r²SCAN predicts that VW4Cr5 (space group P4/mmm) has a Fermi-level DOS projected onto V 3d orbitals (per eV per V atom) of 0.40, a Fermi-level DOS projected onto W 5d orbitals (per eV per W atom) of 0.16 and a Fermi-level DOS projected onto Cr 3d orbitals (per eV per Cr atom) of 0.33.
r²SCAN predicts that CuPd9Fe2 (space group #123) has a Fermi-level DOS projected onto Fe 3d orbitals (per eV per Fe atom) of 0.55, a Fermi-level DOS projected onto Pd 4d orbitals (per eV per Pd atom) of 0.73 and a Fermi-level DOS projected onto Cu 3d orbitals (per eV per Cu atom) of 0.26.